r²SCAN run on TiNb4 in Fmmm, #69 finished: density of states within about 0.2 eV of the Fermi energy = 1.462 states/eV per atom